Calculated properties

Compound & Symmetry & Case & Theory & Remark & Result \\
\hline
amorphous oxide of In and Zn in the atomic ratio 1:2 & - & In atom (bonded to 4 O and 1 H; to 5 O without the defect; 2.25 Å from the defect) at interstitial H (charge -1; as H on metal; nearest metals Zn at 1.6 Å, In at 2.3 Å, In at 2.5 Å, Zn at 2.8 Å and In at 3.1 Å) & HSE06 on r²SCAN geometries & such values missed their lab check, which had only other elements; a learned potential made the glass; the structure isn't a minimum in HSE06; usually not the lowest form at this charge; includes a lasting rearrangement of the glass; the sign means little, as η is near 1 & C_Q (e²qQ/h) of ¹¹⁵In -271 MHz \\
(101) face of α-cristobalite (SiO2) bearing 4.9 single silanols (≡Si–OH) per square nanometre & - & reaction O-InMe2* + O → O-InMe(CH2)* + OH (hydrogen abstraction by a radical; following O-H* + InMe3 → O-InMe2* + CH4; the grafted In is bonded to one O and one OH of the surface), 1.63 nm² supercell & rev-vdW-DF2//r²SCAN+rVV10 & not checked against measurements & E_rxn (non-interacting reactants to non-interacting products) -0.08 eV; reaction energy from isolated reactants to adsorbed products (before desorption) -0.47 eV; desorption energy of the gas-phase product 0.39 eV \\
gaseous MgBr⁺ & - & singlet, cation of: magnesium monobromide & ωB97X-D3(BJ) & - & magnesium–bromine distance 2.242 Å \\
wurtzite Zn0.67Mg0.33O with Hf on 4.17% of the cation sites and compensating vacancies on 4.17% of the cation sites & - & stress-free, one quasi-random Zn28Mg16Hf2O48 cell & r²SCAN+rVV10 & - & theoretical density 4.950 g/cm^3; effective polar phonon frequency perpendicular to the c axis 442 cm-1; effective polar phonon frequency along the c axis 319 cm-1 \\
(Y, Sb) co-doped anatase TiO2 (1 Y_Ti + 1 Sb_Ti in 8 f.u.) & - & stress-free P1 structure, lowest-energy arrangement identified & HSE06 on r²SCAN+rVV10 geometries & not checked against measurements & theoretical band gap E_g 3.8 eV \\
CH3C(CH2)O* → CH3C(CH)O* + H* on Mo(110) & - & - & harmonic transition-state theory on optB88-vdW//rev-vdW-DF2 & the same calculation in rev-vdW-DF2 missed its lab check on barriers & log10 k_fwd (s⁻¹) at 200 °C 9.2; log10 k_fwd (s⁻¹) at 300 °C 10.0; log10 k_fwd (s⁻¹) at 400 °C 10.5; log10 of the reverse rate constant in s⁻¹ at 300 °C, per site at unit coverages 5.5 \\
gas-phase dissociation AlCl2(dmp) → AlCl2 + dmp & - & dmp: 3-dimethylaminopropyl & r²SCAN-D4//ωB97X-D3(BJ) & not checked against measurements & bond dissociation energy (BDE) at 0 K 4.44 eV \\
second transition state in the aqueous oxidation of the Si-Si bond of SiH2(OH)-SiH2F (a cluster model of silicon) by HO2⁻ & - & 3 further explicit waters, etchant at 1 mol/L, multistep oxidation; at this point: Si-O forms, Si-Si breaks, O-O breaks and 3 H transfers & B3LYP-D4/C-PCM & - & interatomic distance r(Si-Si) for the bond to the departing group 2.439 Å; imag. freq. (abs. value) 297 cm-1; Si-O distance (forming bond) 2.659 Å; bond angle between the attacking and departing groups 39 ° \\
gaseous CF2CO & - & - & PBE0-D3(BJ) & - & C-O interatomic distance 1.16 Å; C-C distance 1.31 Å; C-F interatomic distance 1.32 Å \\
thermal atomic layer deposition of CoSi2 from sequential pulses of Co(Me-amd)2, SiH4 and H2 on the Si-terminated CoSi2(111) surface & - & doses: 10 Pa for 2 s then 100 Pa for 10 s then 100 Pa for 10 s, with 5 s purges, Me-amd: N,N'-dimethylacetamidinate & a mean-field microkinetic model on rev-vdW-DF2 (worse than guessing on published processes) & this model missed its lab check; growth from the precursor alone may be false; the precursor already loosens a ligand as it lands; the model has no sink for the precursor's carbon, so any that stays limits growth; self-limited growth, off the film's composition, with solid C favoured & net GPC (Co, 100 °C) 0.82 atoms/nm²; net GPC (Si, 100 °C) 0.82 atoms/nm² \\
C on Se's site beside a vacancy of Se across the layer in free-standing monolayer 2H-WSe2 & - & - & rev-vdW-DF2 & such values missed their lab check & E(0/-1) - E_VBM 1.43 eV; E_CBM - E(0/-1) 0.17 eV; Fermi-level position of the 0/-1 charge-state transition, with the vacuum level as zero -3.88 eV \\
reaction Al(CH3)2* → Al(CH3)* + CH3* on Al/Ni-terminated NiAl(110) precovered with 6.4 CH per nm² & - & surface cell area 0.94 nm² & rev-vdW-DF2 & the layer has a lower arrangement that the search missed & Al-C bond length in the transition state (breaking bond) 2.72 Å; absolute value of the transition-state imaginary frequency, frozen slab 68 cm-1; net QTAIM charge on the adsorbate in the transition state 0.50 e; zero-point energy correction to the forward activation energy 0.00 eV \\
PtSi & Pnma & (201) surface, outer planes as cut: Si/Pt/PtSi/PtSi at depths of 0.0/0.3/0.6/1.7 Å, axes: 5.7 × 3.6 × 6.0 Å & rev-vdW-DF2 & not checked against measurements & E_surf 1.8 J/m2 \\
gaseous CF3CH2OCF2CHF2 & - & name: 1,1,2,2-tetrafluoroethyl 2,2,2-trifluoroethyl ether & r²SCAN-D4//ωB97X-D3(BJ) & not checked against measurements & EA_ad (anion is a loosely bound fragment complex) 1.10 eV; vertical photodetachment energy of the anion (loosely associated fragments) 5.06 eV \\
a-InGaZnO4 (low density, 4.75 g/cc) & - & In atom (bonded to 5 O; 3.58 Å from the defect) at an O vacancy (charge +2; the missing O was bonded to 1 In, 1 Ga and 1 Zn; nearest metals Zn at 2.3 Å, In at 3.3 Å, Ga at 3.3 Å and In at 3.6 Å) & HSE06 on r²SCAN geometries & such values missed their lab check, which had only other elements; a learned potential made the glass & C_Q (e²qQ/h) of ¹¹⁵In 134 MHz \\
GaN(10-10), with one F on each top Ga and one H on each top N & - & etch step *GaF + *N + HF(g) + H2O(g) → *GaF-F + *N-H + H2O(g) (HF splitting its H-F bond over GaF and N, with H2O as the proton's relay), 0.99 nm² cell & RPBE//r²SCAN+rVV10 & not checked against measurements & activation barrier relative to the adsorbed state 3.00 eV; relative energy of the transition state, with the separated reactants as zero 2.43 eV; E_a,rev (from the adsorbed products) 0.23 eV \\